Calculated properties

[r2SCAN on r2SCAN+rVV10 geometries] pristine (0001) facet of α-phase Al2O3, surface O atom (bonded to 3 Al, and to Si of the adsorbate; 0.1 Å below the adsorbate-free surface's top heavy atom; one of 2 alike) beside reacted trisilylamine (split into H8NSi3 (on Al and O) and H (on Al)), adsorbed at an areal density of 0.73/nm² (remark: other products may be lower): Bader charge on O in the ground state = -1.68 e, Bader atomic charge q(O) in the core-hole final state, hole charge counted = -0.98 e
[r2SCAN] amorphous In-Ga-O with In:Ga = 3:1, 18 Ga atoms, melt-quench model no. 1, without defects (remark: not checked against measurements; a learned potential made the glass): standard deviation of the initial-state Ga 1s core-level shift across atoms = 0.28 eV, lowest initial-state Ga 1s BE shift relative to the site average = -0.62 eV, initial-state EB,max − ⟨EB⟩ for the Ga 1s level of these atoms = 0.57 eV
[RPBE//rev-vdW-DF2] CH2CO(ads) → CH2(ads) + CO(ads) on Rh(211) (remark: not checked against measurements): ΔE of reaction with adsorbates at infinite separation = -1.18 eV
[r2SCAN+rVV10] TiCl4 adsorbed on 4H-SiC(0001), with one OH on each top Si atom, coverage 1.02 per nm², intact (remark: an idealized termination): minimum non-bonding separation of adsorbate Cl from surface H = 2.72 Å, largest-magnitude change in Ti-Cl bond length on adsorption (signed) = 0.003 Å
[rev-vdW-DF2] the reaction BO* → B* + O* on Ru(10-15) (remark: the barrier may be too low, as DFT didn't follow the whole path): d(B–O) at the transition state for the bond being cleaved = 2.32 Å, magnitude of the TS imaginary frequency with the slab atoms held fixed = 204 cm^-1, net charge on the adsorbate at the saddle point (Bader partitioning) = -0.72 e, zero-point energy contribution to the forward activation barrier = -0.03 eV
[LAK ΔSCF on r2SCAN geometries] amorphous oxide with a metal composition of In:Ga:Zn = 4:2:3, O atom (of a hydroxyl; neighbours Zn at 2.09 Å (which has 5 O), In at 2.18 Å (6 O), In at 2.34 Å (6 O); H at 0.994 Å; 0.99 Å from the defect) at interstitial H (charge +1; as a hydroxyl; nearest metals Zn at 2.3 Å, In at 2.6 Å, In at 2.6 Å, Zn at 2.6 Å and In at 3.0 Å) (remark: a learned potential made the glass; the structure isn't a minimum in HSE06; includes a lasting rearrangement of the glass; without the cell's charged background, about 0.2 eV higher per unit of positive charge): O 1s core-level binding energy shift relative to the O average in the defect-free film = 1.06 eV
[PBEsol ΔSCF on r2SCAN+rVV10 geometries] bare RuAl(110), surface Al atom (bonded to 6 Ru and 4 Al, and to Ta of the adsorbate; level with the adsorbate-free surface's top heavy atom; one of 2 alike) beside reacted TaCl5 (split into Cl4Ta (on Al and Ru) and Cl (on Al and Ru)), coverage 1.00 per nm² (remark: its lab check passed, but had no case like this; its calibration, in a metal, may not carry over; other products may be lower): Al 2p3/2 BE (vs. EF, one-point calibration to experiment) = 71.98 eV
[rev-vdW-DF2] *CH2CC → *CHCC + *H over Cu(111) (remark: not checked against measurements): ΔE of reaction with adsorbates at infinite separation = 0.76 eV